DFT results

Crystal & Symmetry & Functional & Remark & net magnetization [Bohr magnetons per atom] \\
\hline
Na$_{2}$Os$_{4}$P$_{2}$Si$_{2}$Th & P4/nmm, no. 129 & r²SCAN & the magnetic order is undecided & 0.03 \\
BeSiB2 & P42/mmc & r²SCAN & - & 0.00 \\
Cd$_{14}$Se$_{16}$Sn & Pma2, no. 28 & r2SCAN+rVV10 & - & 0.00 \\
As$_{3}$GaO$_{9}$ & C2/c, no. 15 & r2SCAN+U & - & 0.00 \\
AlKLa$_{2}$Se$_{5}$ & I4/mcm, no. 140 & r²SCAN & - & 0.00 \\
Mg$_{3}$O$_{4}$Zn & I4/mmm, no. 139 & r²SCAN & - & 0.00 \\
GeH$_{6}$NiO$_{6}$ & P2$_{1}$, no. 4 & r2SCAN+U & the magnetic order is undecided & 0.00 \\
Bi$_{4}$CoMn$_{4}$ & C2/m, no. 12 & r²SCAN & - & 1.80 \\
AlBMgO$_{4}$ & P2$_{1}$/m, no. 11 & r²SCAN & - & 0.00 \\
CeNi$_{2}$O$_{4}$ & P4/nmm, no. 129 & r2SCAN+U & - & 0.00 \\
B$_{2}$CdKPt$_{4}$ & I$\bar{4}$2m, no. 121 & r²SCAN & - & 0.00 \\
GdGe39SbTe8Se31 & P1 & r²SCAN & the magnetic order is undecided & 0.09 \\
HNi$_{3}$Si & P4/mbm, no. 127 & r²SCAN & - & 0.00 \\
N$_{5}$NaTi$_{2}$W$_{2}$ & R$\bar{3}$m, no. 166 & r²SCAN & - & 0.00 \\
NbS$_{3}$Ta & P6$_{3}$22, no. 182 & r²SCAN & - & 0.00 \\
Ta4S & P4/nmm & r2SCAN+rVV10 & - & 0.00 \\
CSV$_{3}$ & Cmcm, no. 63 & r²SCAN & - & 0.00 \\
Zr8AgAl2Bi4N4 & Pm & r²SCAN & - & 0.00 \\
C$_{3}$HfNTi$_{3}$ & P2$_{1}$/m, no. 11 & r²SCAN & - & 0.00 \\
AlCo$_{6}$Ga$_{7}$Ir$_{4}$Zn$_{2}$ & C2/m, no. 12 & GGA-PBEsol & - & 0.00 \\
Ba$_{3}$F$_{5}$I & P4/nmm, no. 129 & r²SCAN & - & 0.00 \\
B$_{5}$Ca$_{14}$N$_{15}$Na & P4/m, no. 83 & r²SCAN & the magnetic order is undecided & 0.03 \\
Au$_{6}$CuGa$_{2}$ & P$\bar{6}$2m, no. 189 & r²SCAN & - & 0.00 \\
As$_{2}$Ru$_{2}$Sr & I4/mmm, no. 139 & HSE & - & 0.00 \\